| crystal | symmetry | case | theory | remark | result |
|---|---|---|---|---|---|
| LaYAl2O6 | #121 | uniaxial strain ∥ [100]: -1.6% | PET-OMat-S (machine-learned potential) | - | E(ε) − E(0) 2.448 meV/atom; applied uniaxial stress (σ > 0 for tension) -4.659 GPa |
| Pb2MgSe2Te | #164 | uniaxial strain ∥ [0001]: +0.8% | PET-MAD-S 1.6 (machine-learned potential) | - | E(ε) − E(0) 0.311 meV/atom; applied uniaxial stress (σ > 0 for tension) 0.449 GPa |
| Co2Ni3Si10 | Immm | +1.5% uniaxial strain along [100] | DFT (PBEsol) | - | E(ε) − E(0) 1.776 meV/atom; applied uniaxial stress (σ > 0 for tension) 3.201 GPa |
| Co2NiSi6 | #139 | (001)-plane biaxial strain: +2%, cell clamped out of plane | GFN1-xTB (tight binding) | - | E(ε) − E(0) 10.24 meV/atom; mean in-plane stress (negative in compression) 5.260 GPa |
| Cd5HgS3Se3 | #8 | under biaxial strain of +3% in the (001) plane | DFT (PBEsol) | - | E(ε) − E(0) 8.749 meV/atom; mean in-plane stress (negative in compression) 1.822 GPa |
| Fe2CoPd2Ni3 | C2/m | +1.6% biaxial strain in the (010) plane, other dimensions held | SevenNet-0 (machine-learned potential) | - | E(ε) − E(0) 6.493 meV/atom; mean in-plane stress (negative in compression) 5.173 GPa |
| ordered ZnSe0.5Te0.5 | #156 | (11-20)-plane biaxial strain: -1.5%, cell clamped out of plane | Stillinger-Weber (force field) | - | E(ε) − E(0) 6.569 meV/atom; mean in-plane stress (negative in compression) -2.850 GPa |
| Ni2Al | #164 | uniaxial strain ∥ [11-20]: +1.5% | SevenNet-0 (machine-learned potential) | - | E(ε) − E(0) 0.468 meV/atom; applied uniaxial stress (σ > 0 for tension) 1.056 GPa |
| cubic double perovskite barium yttrium niobate | - | under biaxial strain of -1.5% in the (110) plane | DFT (PBE) | - | E(ε) − E(0) 6.094 meV/atom; mean in-plane stress (negative in compression) -4.135 GPa |
| GeSn2N4 | #11 | uniaxial strain ∥ [001]: +3% | DFT (PBEsol) | - | E(ε) − E(0) 4.848 meV/atom; applied uniaxial stress (σ > 0 for tension) 3.590 GPa |
| Hf3Sn3N8 | #166 | under biaxial strain of -1% in the (11-20) plane | DFT (PBEsol) | - | E(ε) − E(0) 3.394 meV/atom; mean in-plane stress (negative in compression) -3.998 GPa |
| selenium disulphide (SeS2) | #5 | under biaxial strain of +2% in the (010) plane | PET-MAD-S 1.6+D3(BJ) (machine-learned potential) | doubtful: it relaxed to a cell whose proportions differ from the given one's by over 8% | E(ε) − E(0) 4.075 meV/atom; mean in-plane stress (negative in compression) 1.106 GPa |
| ordered Hf0.75Zr0.25O2 | #111 | (001)-plane biaxial strain: +2%, cell clamped out of plane | DFT (PBE) | - | E(ε) − E(0) 15.64 meV/atom; mean in-plane stress (negative in compression) 10.70 GPa |
| Cs2HF | R-3m | -1.2% uniaxial strain along [0001] | DFT (PBE) | - | E(ε) − E(0) 0.327 meV/atom; applied uniaxial stress (σ > 0 for tension) -0.209 GPa |
| arsenic(III) selenide (As2Se3) | - | two-dimensional structure, uniaxially strained by +1.6% along a shortest lattice vector | PET-MAD-S 1.6 (machine-learned potential) | doubtful: it relaxed to a cell whose proportions differ from the given one's by over 8% | E(ε) − E(0) 0.288 meV/atom; uniaxial membrane stress (negative in compression) 0.105 N/m |
| ordered Cd0.5Hg0.5Se | #115 | under biaxial strain of -0.5% in the (001) plane | PET-OMAD-S (machine-learned potential) | - | E(ε) − E(0) 0.176 meV/atom; mean in-plane stress (negative in compression) -0.197 GPa |